Na6WN4 (P42/nmc)
functional: DFT (r2SCAN)
elongation of the Wulff shape: 1
flatness of the equilibrium crystal habit: 1.25
dominant facet family's share of the equilibrium crystal shape (ECS) area: 66 %
mean specific surface energy of the Wulff polyhedron: 0.75 J/m²
nanoparticle formation energy (size 5 nm): -0.356 eV atom⁻¹
Wulff shape sphericity Ψ: 0.918

rhombohedral Sn4Au3 (R-3m)
functional: r²SCAN+rVV10
elongation of the Wulff shape: 1.09
flatness of the equilibrium crystal habit: 1.01
mean specific surface energy of the Wulff polyhedron: 0.726 J/m²
nanoparticle formation energy (size 5 nm): 0.030 eV atom⁻¹
Wulff shape sphericity Ψ: 0.95

Ta8Al (I4/mmm)
functional: DFT (r2SCAN)
elongation of the Wulff shape: 1.06
flatness of the equilibrium crystal habit: 1
dominant facet family's share of the equilibrium crystal shape (ECS) area: 34.5 %
mean specific surface energy of the Wulff polyhedron: 2.55 J/m²
nanoparticle formation energy (size 5 nm): 0.301 eV atom⁻¹
Wulff shape sphericity Ψ: 0.96

monoclinic Al2MgCaBa2F14 (C2/c)
functional: r²SCAN+rVV10
elongation of the Wulff shape: 1.28
flatness of the equilibrium crystal habit: 1.12
dominant facet family's share of the equilibrium crystal shape (ECS) area: 60 %
mean specific surface energy of the Wulff polyhedron: 0.69 J/m²
nanoparticle formation energy (size 5 nm): -4.044 eV atom⁻¹
Wulff shape sphericity Ψ: 0.876

rhombohedral Zr5C3Bi2 (R-3m)
functional: DFT (r2SCAN)
elongation of the Wulff shape: 1
flatness of the equilibrium crystal habit: 1.26
dominant facet family's share of the equilibrium crystal shape (ECS) area: 44 %
mean specific surface energy of the Wulff polyhedron: 1.348 J/m²
nanoparticle formation energy (size 5 nm): -0.621 eV atom⁻¹
Wulff shape sphericity Ψ: 0.91

orthorhombic GaCo2YC (Cmcm)
functional: DFT (r2SCAN)
elongation of the Wulff shape: 1.16
flatness of the equilibrium crystal habit: 1.002
mean specific surface energy of the Wulff polyhedron: 1.80 J/m²
nanoparticle formation energy (size 5 nm): -0.152 eV atom⁻¹
Wulff shape sphericity Ψ: 0.94

tetragonal ZnBeSi2As4 (I-4)
functional: r²SCAN+rVV10
elongation of the Wulff shape: 1.07
flatness of the equilibrium crystal habit: 1
dominant facet family's share of the equilibrium crystal shape (ECS) area: 43 %
mean specific surface energy of the Wulff polyhedron: 1.06 J/m²
nanoparticle formation energy (size 5 nm): -0.105 eV atom⁻¹
Wulff shape sphericity Ψ: 0.95

CsNa5Bi2 (P3m1)
functional: r²SCAN+rVV10
elongation of the Wulff shape: 1
flatness of the equilibrium crystal habit: 1.81
dominant facet family's share of the equilibrium crystal shape (ECS) area: 50 %
mean specific surface energy of the Wulff polyhedron: 0.23 J/m²
nanoparticle formation energy (size 5 nm): -0.393 eV atom⁻¹

anti-Ruddlesden–Popper Ca4As2O (I4/mmm)
functional: DFT (r2SCAN)
elongation of the Wulff shape: 1
flatness of the equilibrium crystal habit: 1.14
dominant facet family's share of the equilibrium crystal shape (ECS) area: 39 %
mean specific surface energy of the Wulff polyhedron: 0.76 J/m²
nanoparticle formation energy (size 5 nm): -1.810 eV atom⁻¹
Wulff shape sphericity Ψ: 0.89

La2Fe2Ge2N (C2/m)
functional: DFT (r2SCAN)
elongation of the Wulff shape: 1.03
flatness of the equilibrium crystal habit: 1.36
dominant facet family's share of the equilibrium crystal shape (ECS) area: 32 %
mean specific surface energy of the Wulff polyhedron: 1.03 J/m²
nanoparticle formation energy (size 5 nm): -0.614 eV atom⁻¹
Wulff shape sphericity Ψ: 0.90

PbTi2O6 (C2/m)
functional: DFT (r2SCAN)
elongation of the Wulff shape: 1.15
flatness of the equilibrium crystal habit: 1.03
dominant facet family's share of the equilibrium crystal shape (ECS) area: 28 %
mean specific surface energy of the Wulff polyhedron: 0.908 J/m²
nanoparticle formation energy (size 5 nm): -2.432 eV atom⁻¹
Wulff shape sphericity Ψ: 0.91

B11 AuTi (P4/nmm)
functional: DFT (r2SCAN)
elongation of the Wulff shape: 1
flatness of the equilibrium crystal habit: 1.02
dominant facet family's share of the equilibrium crystal shape (ECS) area: 26 %
mean specific surface energy of the Wulff polyhedron: 1.74 J/m²
nanoparticle formation energy (size 5 nm): -0.238 eV atom⁻¹
Wulff shape sphericity Ψ: 0.94

trigonal Nb2MgBa3O9 (P-3m1)
functional: r²SCAN+rVV10
elongation of the Wulff shape: 1
flatness of the equilibrium crystal habit: 1.231
dominant facet family's share of the equilibrium crystal shape (ECS) area: 52 %
mean specific surface energy of the Wulff polyhedron: 1.29 J/m²
nanoparticle formation energy (size 5 nm): -3.147 eV atom⁻¹
Wulff shape sphericity Ψ: 0.93

tetragonal Au2BaS2 (I41/amd)
functional: DFT (r2SCAN)
remark: with most of the surface rearranged
elongation of the Wulff shape: 1
flatness of the equilibrium crystal habit: 1.32
dominant facet family's share of the equilibrium crystal shape (ECS) area: 58 %
mean specific surface energy of the Wulff polyhedron: 0.46 J/m²
nanoparticle formation energy (size 5 nm): -0.995 eV atom⁻¹
Wulff shape sphericity Ψ: 0.90

diamond-cubic Ge
functional: DFT (r2SCAN)
elongation of the Wulff shape: 1
flatness of the equilibrium crystal habit: 1
mean specific surface energy of the Wulff polyhedron: 1.14 J/m²
nanoparticle formation energy (size 5 nm): 0.201 eV atom⁻¹
Wulff shape sphericity Ψ: 0.98
A({001})/A_total from the Wulff construction: 6 %
experiment: surface energy 1.06 J/m² ({111} implied)

monoclinic NbLi5O5 (C2/m)
functional: DFT (r2SCAN)
elongation of the Wulff shape: 1.42
flatness of the equilibrium crystal habit: 1.31
dominant facet family's share of the equilibrium crystal shape (ECS) area: 37 %
mean specific surface energy of the Wulff polyhedron: 0.79 J/m²
nanoparticle formation energy (size 5 nm): -2.391 eV atom⁻¹
Wulff shape sphericity Ψ: 0.84